Calculated properties

Calculations on a Si vacancy (charge -3; spin moment 1 μB; 3.8 Å into the 4H-SiC from the interface; nearest its centre are C at 2.0 Å, C at 2.1 Å and C at 2.1 Å) in a stack of SiO<sub>2</sub> on a 4H-SiC(11-20) substrate with PBEsol on HSE06 geometries (remark: atoms' shifts narrowly missed their lab check; one small model of the interface) yield a change in initial-state C 1s binding energy caused by the defect at one atom 2.0 Å from its centre of -2.40 eV, a defect-induced ΔE<sub>B</sub>(C 1s) (initial state, one atom 2.1 Å from the defect center, 3rd highest of 3 distinct values there) of -2.80 eV, a change in C 1s binding energy on introducing the defect (initial-state model, single-atom value, 2nd highest among 3 kinds of site 2.1 Å from the defect centre) of -2.49 eV, an initial-state ΔBE(C 1s) due to the defect (single atom, highest ΔBE of 3 site types 2.1 Å from defect center) of -1.24 eV, an initial-state Si 2p binding-energy shift caused by the defect (mean over 2 atoms 3.0 Å from the defect's centre, the 4th highest in value of 4 sorts there) of -1.60 eV and a defect-induced ΔE<sub>B</sub>(Si 2p) (initial state, one atom 3.0 Å from the defect center, 3rd highest of 4 distinct values there) of -1.49 eV.